[rev-vdW-DF2] the reaction Ru(cymene)(chd)* + O* → Ru(cymene)* + cyclo[CH(O)CH2CH2CHCHCH]* on Ru(10-15), chd: 1,3-cyclohexadiene, cymene: p-cymene (remark: this method puts whole depositions too far uphill): energy change of the surface reaction, each species adsorbed on its own = 0.55 eV
[r2SCAN+rVV10] wurtzite-type AlN with gadolinium substituted on 8.33% of the cation sites, (0001) film, in-plane biaxial strain +1%, a single quasi-random Al44Gd4N48 configuration: V/N_cation = 22.18 Å³, c/a = 1.562, average internal structural parameter u = 0.3871, σ∥ (mean in-plane stress, tensile positive) = 4.0 GPa
[scalar-relativistic Hartree-Fock] an isolated pair of neutral Ar and V atoms, lowest electronic state found, spin-unrestricted (remark: unlike r2SCAN's): Nα − Nβ at R = 0.3 Å = 3, Nα − Nβ at R = 1.3 Å = 3, Nα − Nβ at R = 1.4 Å = 3, Nα − Nβ at R = 1.5 Å = 3, Nα − Nβ at R = 1.6 Å = 3, Nα − Nβ at R = 1.8 Å = 3
[B2GP-PLYP-D3(BJ)//ωB97X-D3(BJ)] gas-phase dissociative ionization e⁻ + HfCp2(OH)2 → HfCp2(OH) + OH⁺ + 2 e⁻ (remark: not checked against measurements): thermodynamic threshold energy at 0 K = 17.80 eV
[DFT-PBEsol] P42/nmc tetragonal HfO2, Sr on 3.12% of cation sites, compensating O vacancies on 1.56% of O sites, fully relaxed, single Hf31SrO63 SQS (remark: not checked against measurements; the tetragonal cell is distorted, and is tetragonal only on average): average high-frequency dielectric constant ε∞ = 5.07
[optB88-vdW//rev-vdW-DF2] *Mo(HCl)NCl3 → *MoNCl3 + *HCl on β-Mo2N(001) (Mo/N-terminated) (remark: the same calculation in rev-vdW-DF2 missed its lab check; only an estimate, as no saddle converged): reaction barrier measured from the adsorbed reactant = 0.20 eV
[r2SCAN+rVV10] hydrogenated a-SiCN containing 21 atom % H (Si46N32C26H28 supercell), one CH4 molecule, bottleneck of one simulation box, ring composition Si8C4N4, nearest atom of the unperturbed glass 1.51 Å from the center, minimum guest–host separation r(H···H) = 1.81 Å (remark: not checked against measurements; the glass is a bond-switching model; for the intact gas, which may also react with the glass): ETS − E_gas for permeation (TS: highest point of the easiest path through the glass, gas: free-gas reference state) = 2.44 eV, diffusion barrier (highest point on the lowest-barrier path through the glass, relative to the lowest-energy site) = 2.85 eV, zero-point energy correction to the permeation barrier = 0.14 eV
[DFT (r2SCAN)] low-density a-InGaZnO4 (ρ = 5.24 g/cm³), O atom (bonded to 2 In and 1 Ga; 2.92 Å from the defect) at an O vacancy holding one H (charge -1; as H on metal; the missing O was bonded to 2 Ga and 2 Zn; nearest metals Ga at 1.8 Å, Zn at 2.5 Å, Ga at 2.9 Å, In at 3.3 Å and Zn at 3.5 Å) (remark: not checked against measurements; a learned potential made the glass; it may ionize in a larger cell; metals trap two of the electrons, and in HSE06 such forms are almost never as stable as charge +1; includes a lasting rearrangement of the glass; without the cell's charged background, about 0.2 eV higher per unit of positive charge; with the core hole its sign may differ): ΔEB(O 1s, initial state) with respect to the pristine-film O average = 0.10 eV, initial-state O 1s core-level binding energy shift relative to the same atom in the defect-free structure = 0.14 eV
[PBEsol on rescaled r2SCAN geometries] VSi2 (vanadium disilicide) (space group P6222), free-standing [2-1-10] NW (diameter 0.46 nm), 6 atoms per unit cell, composition V2Si4, T = 300 K, transport along the wire axis (remark: not checked against measurements; its moments gain little, and may vanish with more k-points): ballistic Landauer conductance at μ − EF = -0.2 eV = 0.991 G₀, ballistic Landauer conductance at μ − EF = -0.1 eV = 0.704 G₀, ballistic Landauer conductance at μ − EF = +0.1 eV = 0.822 G₀, ballistic Landauer conductance at μ − EF = +0.2 eV = 2.24 G₀
[ωB97X-D3(BJ)] the gas-phase abstraction CuCl + CH3 → Cu + CH3Cl: change in entropy from reactants to products at 298 K and 1 bar = -32.6 J/(mol K), zero-point energy correction to the reaction enthalpy = 19.6 kJ/mol
[r2SCAN+rVV10] Pca2_1 HfO2 (001) slab in vacuum (6 cation layers), polar axis [001], adsorbed species: NH2⁻ (positive face) and H⁺ (negative face), 1 each per 26 Å² (remark: not checked against measurements): vertical distance from cation layer 1 to cation layer 2, counted from the surface with positive bound charge = 2.401 angstrom, vertical distance from cation layer 2 to cation layer 3, counted from the surface with positive bound charge = 2.499 angstrom, vertical distance from cation layer 3 to cation layer 4, counted from the surface with positive bound charge = 2.502 angstrom, vertical distance from cation layer 4 to cation layer 5, counted from the surface with positive bound charge = 2.528 angstrom, vertical distance from cation layer 5 to cation layer 6, counted from the surface with positive bound charge = 2.486 angstrom
[DFT (r2SCAN)] amorphous phase of In-Ga-Zn-O with 1:3:6 cation stoichiometry, Zn atom (bonded to 4 O; 3.42 Å from the defect) at an O vacancy holding one H (charge +1; as H on metal; the missing O was bonded to 2 Ga and 2 Zn; nearest metals Ga at 1.9 Å, Zn at 2.1 Å, Zn at 2.5 Å, Ga at 3.0 Å and Zn at 3.1 Å) (remark: not checked against measurements; a learned potential made the glass; without the cell's charged background, about 0.2 eV higher per unit of positive charge; with the core hole its sign may differ): ΔEB(Zn 1s, initial state) with respect to the pristine-film Zn average = -0.85 eV, initial-state Zn 1s core-level binding energy shift relative to the same atom in the defect-free structure = 0.00 eV
[transition-state theory on rev-vdW-DF2//r2SCAN+rVV10] pristine Co(0001), tetrakis(dimethylamido)zirconium adsorbed, 0.84 nm² periodic slab model (remark: this method missed its lab check on desorption; crowded by its periodic images): Arrhenius parameter Ea of molecular desorption at 250 °C = 2.29 eV, base-10 logarithm of the rate constant for desorption of the intact molecule in s⁻¹ at 150 °C = -4.3, base-10 logarithm of the rate constant for desorption of the intact molecule in s⁻¹ at 250 °C = 1.0, base-10 logarithm of the rate constant for desorption of the intact molecule in s⁻¹ at 350 °C = 4.5, base-10 logarithm of the rate constant for desorption of the intact molecule in s⁻¹ at 450 °C = 7.0
[harmonic transition-state theory on optB88-vdW//rev-vdW-DF2] dissociation of adsorbed CH2CH into CH2C* and H* on Si-terminated t-WSi2(112) (tetragonal) (remark: the same calculation in rev-vdW-DF2 missed its lab check on barriers; the surface itself rearranges; the barrier may be too low, as DFT didn't follow the whole path): log10 of the reverse rate coefficient in s⁻¹ per surface site at 300 °C, for unit coverages of the reacting species = 3.1
[DD-r2SCAN] diamond cubic silicon (space group Fd-3m), complex formed by H in an interstitial position and Pd on a lattice site, spin magnetic moments of 1 and 0 μB in charge states 0 and -1, respectively (remark: the spin is unsure; such values missed their lab check): relaxation energy in charge state 0, from the equilibrium geometry of charge state -1 = 0.16 eV, relaxation energy in charge state -1, from the equilibrium geometry of charge state 0 = 0.18 eV
[RPBE//r2SCAN+rVV10] otherwise clean germanium(001)-2×1, strained by +1.5% in-plane, reaction SiH2* → SiH* + H* (decomposition of an adsorbed fragment; the group's H moves to a surface Ge atom that is bonded to its site) bridging neighbouring atoms of two dimers in one row (Ge and Ge), 2.64 nm² simulation cell (remark: r2SCAN+rVV10 missed its lab check on barriers; a state with two lone dangling bonds may have a lower, spin-polarized form): forward reaction barrier, Ea,fwd = 0.87 eV, reverse activation energy = 0.65 eV